Computed values

We ran DFT-r2SCAN on InTiTaO$_6$ [P4$_2$nm, tetragonal] (temperature: 300, doping: 19) and found that its N$_v$*K* for 10¹⁹ electrons/cm³ at T = 300 K is 0.9, its peak σS² along the most favorable axis relative to σS² along the least favorable axis at equal n-type doping (300 K) is 1.8, its hole Fermi-surface complexity factor (carrier density 10¹⁹ cm⁻³, T = 300 K) is 0.90 and its ratio of the maximum p-type power factor along the best axis to the worst-axis power factor at the same carrier concentration and 300 K is 1.4.